Simulation summary

Formula & Symmetry & Case & Method & Remark & Result & expt. \\
\hline
beta1-Cu3Al & Fm-3m & Mo substituting for Al, 1 in 8 & MS-PBEl & - & density of states within about 0.4 eV of the Fermi energy 0.371 states/eV per atom; spin polarisation of the electronic states near the Fermi level -5.50 %; total spin magnetic moment of the cell 2.28 μ_B; largest local spin magnetic moment μ$_{spin}$ 1.344 μ_B & - \\
InIrMg$_{2}$O$_{6}$ & R3, No. 146 & nickel on the iridium site, 1 out of 4 & LC-ωPBE & not the ground state & computed occupied-unoccupied gap 0.000 eV; total spin magnetic moment of the cell 7 μ_B; largest local spin magnetic moment μ$_{spin}$ 1.266 μ_B & - \\
Ta2TiSiC4 & P3m1 & (11-20) surface, 4.9 Å film & HISS & - & electron affinity (EA) 3.88 eV & - \\
BNTi$_{2}$ (001) & Cmcm, No. 63 & 4.5-Å-thick slab & PBEsol & - & surface energy σ 3.15 J/m^2 & - \\
CsO4I & I41/amd & - & PBEsol & - & electron effective mass m* 0.64 m0 & - \\
GaPtSr & P$\bar{6}$m2, No. 187 & - & r2SCAN & - & lattice parameter along the a axis 4.311 Å; length of lattice vector c 4.532 Å; volumetric mass density 8.024 g/cc; average nearest-neighbor distance ⟨d$_{NN}$⟩ 2.781 Å; minimum nearest-neighbour distance 2.489 Å & - \\
Ir$_{4}$NiRh$_{4}$ (110) & I4/mmm, No. 139 & 11.3-Å-thick slab & HSE12s & - & computed VBM–CBM gap 0.00 eV & - \\
Ac2NOCl & P3m1 & I substituting for Cl, 1 in 9 & PET-MAD-S 1.6 (machine-learned potential) & - & substitution energy E$_{sub}$ 1.70 eV & - \\
SrNi4O8 & R-3m & Ir substituting for Ni (site 1 of 2), 1 in 8 & PBEsol & - & lattice parameter along the a axis 5.735 Å; length of lattice vector c 17.51 Å; average nearest-neighbor distance at the 6-coordinate dopant site 1.984 Å; ΔV$_{atom}$/V$_{atom}$ 2.600 % & - \\
CuSbSe & Pmn21 & (100) surface, 9.6 Å film & r2SCAN & - & average nearest-neighbor distance ⟨d$_{NN}$⟩ 2.485 Å; slab thickness between the outermost nuclei 7.649 Å; minimum nearest-neighbour distance 2.399 Å & - \\
CuGaZr & F$\bar{4}$3m, No. 216 & neutral vacancy on the copper sublattice, vs. pure elements, 48 atoms/cell & r2SCAN & - & defect formation enthalpy ΔH$_{f}$ 1.37 eV & - \\
Cr$_{4}$Mo (100) & I4/m, No. 87 & 6.5-Å-thick slab & r2SCAN & - & density of states within about 0.2 eV of the Fermi energy 1.141 states/eV per atom & - \\
CHfNZr & P3m1, No. 156 & oxygen on the nitrogen site (site 1 of 3), 1 out of 9 & r²SCAN+D3(BJ)-ATM & - & substitution energy E$_{sub}$ -1.35 eV & - \\
Mo$_{6}$Nb$_{2}$W (100) & C2/m, No. 12 & 6.1-Å-thick slab & HSE06 & - & work function φ 3.89 eV & - \\
Nb$_{2}$Rh$_{3}$Ta & P4/mmm, No. 123 & hafnium on the tantalum site, 1 out of 4 & r²SCAN+rVV10 & - & substitution energy E$_{sub}$ -0.23 eV & - \\
ZrGeO4 & C2/c & - & DD-r²SCANH & - & computed largest E$_{g}$ near the Fermi energy 6.555 eV; computed occupied-unoccupied gap 6.555 eV & - \\
Cl$_{4}$Hf$_{2}$S$_{3}$Te & Cm, No. 8 & - & r²SCAN+D3(BJ) & - & volumetric mass density 4.947 g/cc; average nearest-neighbor distance ⟨d$_{NN}$⟩ 2.401 Å; lattice parameter along the a axis 6.348 Å; unit-cell parameter b 11.97 Å; length of lattice vector c 6.906 Å; lattice angle β of the conventional cell 112.4 degrees & - \\
3R β-CuCNS & R3m & Se substituting for N, 1 in 13 & HSE06 & doubtful: differences from other cells or methods may come from unequal k-meshes, smearings or other settings & computed occupied-unoccupied gap 1.104 eV & - \\
AsS$_{2}$Y$_{3}$ (11$\bar{2}$0) & P$\bar{3}$m1, No. 164 & 5.9-Å-thick slab & PBEsol & - & work function φ 3.06 eV & - \\
chalcopyrite AgGaS$_{2}$ & I$\bar{4}$2d, No. 122 & ruthenium on the gallium site, 1 out of 10 & PBEsol & doubtful & computed largest E$_{g}$ near the Fermi energy 0.348 eV & undoped AgGaS2 (chalcopyrite, I-42d): band gap = 2.75 eV \\
BaGe$_{2}$Sn$_{2}$ & I4/mmm, No. 139 & - & HSE03 & - & density of states within about 0.4 eV of the Fermi energy 0.340 states/eV per atom & - \\
MoRh$_{2}$Zr$_{3}$ & P4/mmm, No. 123 & niobium on the zirconium site (14-fold site), 1 out of 12 & PBEsol & - & density of states within about 0.4 eV of the Fermi energy 0.685 states/eV per atom & - \\
HfRh6Ge3P & P-6m2 & Sn substituting for Ge, 1 in 9 & r²SCAN+rVV10 & doubtful: it includes the strain energy of another functional's geometry & substitution energy E$_{sub}$ 0.73 eV & - \\
Al$_{4}$CuNbRu$_{4}$ & Amm2, No. 38 & neutral vacancy on the aluminum sublattice (next to 2 Cu and 6 Ru), cell size N$_{atoms}$ = 40 & HSEsol & - & density of states within about 0.4 eV of the Fermi energy 0.218 states/eV per atom & - \\